Calculated properties

| crystal | symmetry | case | method | remark | isotropic hyperfine coupling constant a_iso for ¹¹⁵In [MHz] | axial hyperfine parameter b for indium-115 (with A∥ = a + 2b) [MHz] |
|---|---|---|---|---|---|---|
| cubic In2O3 | - | scandium dopant on an indium site (Sc_In), charge +1, spin 1/2, on the In site with 6 O at a mean 2.19 Å, about C1 symmetry, nucleus: In with 5 O at 2.08 to 2.19 Å, 2.52 Å from the atom with the most spin | PBEsol on HSE06 geometries | the isotropic part lacks core polarization | -126 | -0.36 |
| InGaZnO4 | P2/m, monoclinic | gallium vacancy (V_Ga), Ga and Zn ordered in rows, charge -2, spin 1/2, about Cs symmetry, nucleus: In with 6 O at 2.09 to 2.25 Å, 4.81 Å from the atom with the most spin, mean of 2 alike | r²SCAN on HSE06 geometries | this charge is never the stable one; a lower, rearranged state exists; the state is in doubt; the isotropic part lacks core polarization | -22.5 | 0.59 |